Q: What does r²SCAN+rVV10 give for SiO2-SrO-Al2O3 glass (molar ratio 56.5:30.5:13) (remark: a learned potential made the glass)?
A: The mean Born effective charge of aluminum is 2.65 e, the mean Born effective charge of oxygen is -1.74 e, the mean Born effective charge of silicon is 3.06 e and the mean Born effective charge of strontium is 2.43 e.

Task: estimate the r²SCAN+rVV10 result for Si0.46N0.33H0.21 glass (mass density 2.543 g cm⁻³) (remark: a learned potential made the glass).
Answer: specific heat capacity in the harmonic approximation at 500 K 1.04 J/g·K and specific heat capacity in the harmonic approximation at 600 K 1.12 J/g·K

Task: estimate the r²SCAN+rVV10 result for TiO2-HfO2-Ta2O5 glass (molar ratio 55.4:31.6:13) (remark: a learned potential made the glass).
Answer: mean Born effective charge of hafnium 5.40 e, mean Born effective charge of oxygen -2.55 e, mean Born effective charge of tantalum 6.23 e and mean Born effective charge of titanium 5.03 e

Task: estimate the HSE06 result for Lu on Zr's site in amorphous ZrO2 (remark: this method missed its lab check; a learned potential made the glass; only 2 of 6 sites gave a value).
Answer: σ of the vertical level E − EV over sites, q = -1 → 0 0.03 eV

Task: estimate the r²SCAN with HSE06's shift result for As50Te50 glass (remark: a learned potential made the glass; this method failed a lab check: Tauc gap, between like materials).
Answer: calculated optical gap E_opt from Tauc extrapolation 0.650 eV

Q: What does r²SCAN+rVV10 give for Si0.38C0.38H0.24 glass (mass density 1.773 g cm⁻³) (remark: a learned potential made the glass)?
A: The specific heat capacity in the harmonic approximation at 500 K is 1.16 J/g·K and the specific heat capacity in the harmonic approximation at 600 K is 1.25 J/g·K.

Task: estimate the r²SCAN+rVV10 result for Y2O3-doped Ta2O5 glass (22 mol% Y2O3) (remark: a learned potential made the glass).
Answer: Cahill-Pohl lower limit to the thermal conductivity at 300 K 0.83 W/(m·K), glass-limit thermal conductivity from Cahill's formula for T ≫ ΘD 0.91 W/(m·K), longitudinal sound speed cL 4.40 km/s and transverse sound velocity vt 2.33 km/s

Q: What does r²SCAN+rVV10 give for Si0.95Sr0.05O0.82N0.75 glass (remark: a learned potential made the glass; this method failed its lab check; its conductivities tend to be low)?
A: The kAF (T = 300 K) is 1.04 W/(m·K) and the thermal diffusivity at 300 K is 0.548 mm²/s.

Task: estimate the r²SCAN+rVV10 result for Si0.7C0.13N0.05H0.12 glass (mass density 2.350 g cm⁻³) (remark: a learned potential made the glass; this method failed its lab check; its conductivities tend to be low).
Answer: vibrational thermal conductivity at 100 K in the Allen–Feldman model 0.377 W/(m·K), vibrational thermal conductivity at 150 K in the Allen–Feldman model 0.518 W/(m·K), vibrational thermal conductivity at 200 K in the Allen–Feldman model 0.604 W/(m·K), vibrational thermal conductivity at 250 K in the Allen–Feldman model 0.657 W/(m·K), vibrational thermal conductivity at 400 K in the Allen–Feldman model 0.731 W/(m·K) and vibrational thermal conductivity at 500 K in the Allen–Feldman model 0.752 W/(m·K)

Q: What does HSE06 give for fluorine at an interstitial site (F_i) in La40O60 glass (mean value for the sites sampled) (remark: this method failed its lab check; a learned potential made the glass)?
A: The (0/1-) CTL above the VBM is 0.75 eV and the (0/1-) CTL below the CBM is 4.01 eV.

Task: estimate the r²SCAN result for Ta2O5-SiO2-HfO2 glass (molar ratio 36.1:34:29.9) (remark: a learned potential made the glass).
Answer: total dielectric constant (electronic + ionic) 13.261

Q: What does r²SCAN+rVV10 give for Y2O3-HfO2-ZrO2 glass (molar ratio 22.7:40.5:36.8) (remark: a learned potential made the glass)?
A: The specific heat capacity in the harmonic approximation at 500 K is 0.428 J/g·K and the specific heat capacity in the harmonic approximation at 600 K is 0.441 J/g·K.